Simulation summary

Crystal, Symmetry, Case, Functional, Result
wurtzite aluminum nitride, No. 186, "Be-for-Al substitution adjacent to an Y-for-Al substitution (BeAl–YAl), charge 0, spin 1/2, about C1 symmetry, nucleus: Al with 4 N at 1.85 to 1.92 Å, 1.92 Å from the atom with the most spin", PBEsol on HSE06 geometries, quadrupole coupling constant CQ(²⁷Al) -5.22 MHz; Voronoi atomic spin population ρ -0.001 electrons
α-alumina, No. 167, "Ge-for-Al substitution adjacent to a N-for-O substitution (GeAl–NO), charge +1, spin 1/2, about C1 symmetry, nucleus: Al with 5 O at 1.82 to 2.01 Å and 1 N at 2.10 Å, 2.1 Å from the atom with the most spin", HSE06, quadrupole coupling constant CQ(²⁷Al) 3.50 MHz; nuclear quadrupole coupling asymmetry η 0.59; Voronoi atomic spin population ρ 0.014 electrons; PAW-sphere p spin population of the atom 0.004 electrons; atomic d spin population ρd (PAW sphere) 0.004 electrons